Calculated properties

fluorinated (-111)-oriented surface of monoclinic-phase HfO<sub>2</sub> with fluorine at 18.3 atoms per square nanometre, recoil ejection of HfF from the surface, outward-normal kick to HfF (4× Hf-O, 4× Hf-F surface bonds, Hf at −2.02 Å relative to the highest atom), 1.31 nm² cell area, 0 K, one trajectory, 12.42 eV recoil, fragment comprising the kicked atoms and ligands that remained bound to them, less any that dissociated
functional: r2SCAN molecular dynamics
remark: may be off, as the trajectory didn't conserve energy well
E<sub>⊥</sub> of the departing fragment at 15.71 fs: 11.27 eV
E<sub>⊥</sub> of the departing fragment at 32.27 fs: 9.79 eV
E<sub>⊥</sub> of the departing fragment at 47.99 fs: 8.66 eV
E<sub>⊥</sub> of the departing fragment at 67.23 fs: 7.18 eV
E<sub>⊥</sub> of the departing fragment at 85.19 fs: 5.48 eV
E<sub>⊥</sub> of the departing fragment at 109.19 fs: 3.55 eV